Crystal  Symmetry  Theory  Remark  Heat of formation [eV atom⁻¹]
rhombohedral lutetium aluminum oxide (LuAlO3)  #161  SevenNet-l3i5 (machine-learned potential)  -  -3.33
trigonal tantalum molybdenum nitride (TaMo3N4)  #164  WC  doubtful: it includes the strain energy of another functional's geometry  -0.93